triclinic C7Cr3Mo3N5W6 [#1], -0.5% biaxial strain parallel to (001) by HSE06 -> density of electronic states g(E) within roughly 0.4 eV on either side of the Fermi level 0.253 states/eV per atom, strain energy 1.252 meV/atom, average in-plane normal stress (+ tensile, − compressive) -4.217 GPa
orthorhombic Co-Al compound Co5Al6 [#71], +1.6% [100] uniaxial strain, lateral dimensions fixed by r2SCAN -> density of electronic states g(E) within roughly 0.4 eV on either side of the Fermi level 0.402 states/eV per atom, strain energy 3.307 meV/atom, uniaxial normal stress (compression negative) 5.368 GPa
tetragonal V-Cr-Co compound V2CrCo9 [#123] by PBEsol -> density of electronic states g(E) within roughly 0.4 eV on either side of the Fermi level 1.076 states/eV per atom, Voigt–Reuss–Hill shear modulus 174.7 GPa, polycrystalline Young's modulus (Hill) 435.0 GPa, elastic stiffness coefficient c11 446.3 GPa, elastic stiffness coefficient c12 203.6 GPa, elastic stiffness coefficient c13 203.1 GPa
trigonal cobalt platinum germanide Co6PtGe4 [#156], -3% biaxial strain parallel to (0001) by LDA -> density of electronic states g(E) within roughly 0.4 eV on either side of the Fermi level 1.137 states/eV per atom, spin polarization around the Fermi energy -15.51 %, largest single-site spin moment (m_max) 0.504 μ_B
CoNi3Si8 [Cmmm], +2.25% biaxial strain in the (010) plane, other dimensions held by LAK -> density of electronic states g(E) within roughly 0.4 eV on either side of the Fermi level 0.176 states/eV per atom
triclinic BiCoGaInLa [#2], atomic ordering with Pmmm symmetry by HSE06 -> density of electronic states g(E) within roughly 0.4 eV on either side of the Fermi level 0.409 states/eV per atom
orthorhombic CoNi4PdPt2Si4 [#38], +0.5% biaxial strain parallel to (001) by optB86b-vdW -> density of electronic states g(E) within roughly 0.4 eV on either side of the Fermi level 0.372 states/eV per atom
trigonal Al3As2B3Sb4 [#156] by PBEsol -> density of electronic states g(E) within roughly 0.4 eV on either side of the Fermi level 0.147 states/eV per atom, Voigt–Reuss–Hill shear modulus 38.21 GPa, polycrystalline Young's modulus (Hill) 97.47 GPa, elastic stiffness coefficient c11 120.3 GPa, elastic stiffness coefficient c12 35.08 GPa, elastic stiffness coefficient c13 44.15 GPa
tetragonal Ir-Mn compound IrMn [#123] by PBEsol+SOC -> density of electronic states g(E) within roughly 0.4 eV on either side of the Fermi level 0.988 states/eV per atom, largest single-site spin moment (m_max) 2.044 μ_B, max. abs. orbital moment on a single atom 0.063 μ_B
orthorhombic nickel silicide Ni5Si [#65], spin-restricted by LDA (VWN) -> density of electronic states g(E) within roughly 0.4 eV on either side of the Fermi level 1.214 states/eV per atom
tetragonal barium niobium oxide Ba2Nb5O9 [#123], +2.25% biaxial strain in (100), no Poisson relaxation by PBEsol -> density of electronic states g(E) within roughly 0.4 eV on either side of the Fermi level 0.219 states/eV per atom, strain energy 18.29 meV/atom, average in-plane normal stress (+ tensile, − compressive) 9.366 GPa
Pd6AuCu2Sn3 [Pmmm], -0.75% biaxial strain in the (010) plane by LDA -> density of electronic states g(E) within roughly 0.4 eV on either side of the Fermi level 0.453 states/eV per atom
triclinic Br22C10 [#2], -1.6% biaxial strain parallel to (100) by HSE06+D3(BJ) -> density of electronic states g(E) within roughly 0.4 eV on either side of the Fermi level 0.157 states/eV per atom, strain energy 0.975 meV/atom, average in-plane normal stress (+ tensile, − compressive) -0.379 GPa
NiPb4 [P3121], on the lattice of NiSn4 by r2SCAN -> density of electronic states g(E) within roughly 0.4 eV on either side of the Fermi level 0.425 states/eV per atom
monoclinic titanium tungsten palladium silicide TiWPd2Si2 [#11] by PBEsol -> density of electronic states g(E) within roughly 0.4 eV on either side of the Fermi level 0.582 states/eV per atom
monoclinic Ir-Pt-Pd-Al compound Ir3PtPd3Al [#15] by HSE06 -> density of electronic states g(E) within roughly 0.4 eV on either side of the Fermi level 0.669 states/eV per atom
trigonal Al2AsInN2 [#156], using the GaAl2N2As cell parameters by r2SCAN -> density of electronic states g(E) within roughly 0.4 eV on either side of the Fermi level 0.248 states/eV per atom
trigonal tin molybdenum selenide SnMo2Se8 [#164] by HSE06+D3(BJ) -> density of electronic states g(E) within roughly 0.4 eV on either side of the Fermi level 0.453 states/eV per atom
monoclinic Sc-V-Cu compound Sc8VCu2 [#12] by r2SCAN -> density of electronic states g(E) within roughly 0.4 eV on either side of the Fermi level 0.754 states/eV per atom, spin polarization around the Fermi energy -14.68 %, largest single-site spin moment (m_max) 2.449 μ_B
Co5Ga6 [Immm] by PBEsol -> density of electronic states g(E) within roughly 0.4 eV on either side of the Fermi level 0.545 states/eV per atom
R-phase NiTi [#147] by optPBE-vdW -> density of electronic states g(E) within roughly 0.4 eV on either side of the Fermi level 1.221 states/eV per atom
TiSn3S2Se4Te2 [P3m1] by LDA -> density of electronic states g(E) within roughly 0.4 eV on either side of the Fermi level 0.504 states/eV per atom
orthorhombic ordered Nb3In0.25Al0.75 [#47], uniaxial strain ε = +1.5% along [010] by LDA (remark: doubtful: the average over energy may be far from the value at the Fermi level itself, and can even change the other way) -> density of electronic states g(E) within roughly 0.4 eV on either side of the Fermi level 1.209 states/eV per atom
trigonal Ba-Ni-Au compound Ba6NiAu [#163], using the Ba6NiCu cell parameters by PBEsol -> density of electronic states g(E) within roughly 0.4 eV on either side of the Fermi level 0.917 states/eV per atom, Voigt–Reuss–Hill shear modulus 8.42 GPa, polycrystalline Young's modulus (Hill) 21.27 GPa, elastic stiffness coefficient c11 25.95 GPa, elastic stiffness coefficient c12 9.32 GPa, elastic stiffness coefficient c13 8.67 GPa